When cobalt disilicide (CoSi2) [Fm-3m] (CaF2-type, [100] compression, all other stresses relaxed to zero) is calculated with r2SCAN, the lowest phonon frequency (over a small supercell's wavevectors without the translations, negative if imaginary, at 12% compressive strain) is 1.97 THz.

We ran r2SCAN on lithium tantalate (LiTaO3) [R3c] (isostructural with LiNbO3, stretched biaxially to equal strains in the (10-10) plane, thickness free to change) and found that its lowest phonon frequency (over a small supercell's wavevectors without the translations, negative if imaginary, at 4% biaxial strain) is 2.27 THz.

We ran r2SCAN on calcium fluoride (CaF2) [Fm-3m] (C1 fluorite lattice, fully relaxed shear along [11-2] on the (111) plane) (remark: past the first instability in r2SCAN) and found that its lowest phonon frequency (over a small supercell's wavevectors without the translations, negative if imaginary, at 17.5% shear strain) is -1.34 THz, its lowest phonon frequency (over a small supercell's wavevectors without the translations, negative if imaginary, at 21% shear strain) is -2.68 THz and its lowest phonon frequency (over a small supercell's wavevectors without the translations, negative if imaginary, at 24.5% shear strain) is -3.48 THz.

We ran r2SCAN on tungsten (W) [Im-3m] (constant hydrostatic P = −2 GPa, tension ∥ [111], other σij relaxed, σ and ε referenced to the state under P alone) and found that its lowest phonon frequency (over a small supercell's wavevectors without the translations, negative if imaginary, at 22.5% tensile strain) is 2.21 THz.

We ran r2SCAN on nickel monoaluminide (NiAl) [Pm-3m] (relaxed (110)[001] shear, constant hydrostatic P = 8 GPa, stress and strain measured from the pressurized state) (remark: past the first instability in r2SCAN) and found that its lowest phonon frequency (over a small supercell's wavevectors without the translations, negative if imaginary, at 21% shear strain) is -1.56 THz.

We ran r2SCAN on aluminum oxide (Al2O3) [R-3c] (corundum structure, uniaxial tension along [2-1-13], all other stress components relaxed) and found that its lowest phonon frequency (over a small supercell's wavevectors without the translations, negative if imaginary, at 8.8% tensile strain) is 4.87 THz.

When aluminum nitride (AlN) [P63mc] (wurtzite, uniaxial strain perpendicular to the (10-10) plane, in-plane lattice parameters fixed) is calculated with r2SCAN, the lowest phonon frequency (over a small supercell's wavevectors without the translations, negative if imaginary, at 18% tensile strain) is 5.34 THz.

When iridium (Ir) [Fm-3m] (under (111)[1-10] shear, all other stress components relaxed) is calculated with r2SCAN (remark: past the first instability in r2SCAN), the lowest phonon frequency (over a small supercell's wavevectors without the translations, negative if imaginary, at 12.2% shear strain) is -0.71 THz and the lowest phonon frequency (over a small supercell's wavevectors without the translations, negative if imaginary, at 14% shear strain) is -1.69 THz.

We ran r2SCAN on gallium(III) oxide (Ga2O3) [C2/m] (β-Ga2O3 type, a > c > b, monoclinic angle 104°, [100] tension, other stress components relaxed) and found that its lowest phonon frequency (over a small supercell's wavevectors without the translations, negative if imaginary, at 10% tensile strain) is 2.47 THz.

When GaN [P63mc] (wurtzite structure, under a constant hydrostatic tension of 2 GPa, in tension along [2-1-10], other stresses relaxed, stress and strain counted from the hydrostatic state) is calculated with r2SCAN, the lowest phonon frequency (over a small supercell's wavevectors without the translations, negative if imaginary, at 22.5% tensile strain) is 2.53 THz.

We ran r2SCAN on ruthenium aluminide (RuAl) [Pm-3m] (under (110)[001] shear, all other stress components relaxed) (remark: run without spin, though a magnetic state lies lower at the highest stress; past the first instability in r2SCAN) and found that its lowest phonon frequency (over a small supercell's wavevectors without the translations, negative if imaginary, at 21% shear strain) is -2.46 THz.

We ran r2SCAN on germanium (Ge) [Fd-3m] (under equibiaxial tensile strain in the (100) plane, relaxed along the normal) and found that its lowest phonon frequency (over a small supercell's wavevectors without the translations, negative if imaginary, at 14% biaxial strain) is 1.94 THz.

We ran r2SCAN on tantalum (Ta) [Im-3m] (under negative hydrostatic pressure) (remark: past the first instability in r2SCAN) and found that its lowest phonon frequency (over a small supercell's wavevectors without the translations, negative if imaginary, at 8% mean linear strain) is -1.77 THz and its lowest phonon frequency (over a small supercell's wavevectors without the translations, negative if imaginary, at 14% mean linear strain) is -3.08 THz.

When C [Fd-3m] (in shear on (111) along [11-2], other stresses relaxed) is calculated with r2SCAN, the lowest phonon frequency (over a small supercell's wavevectors without the translations, negative if imaginary, at 28% shear strain) is 16.09 THz.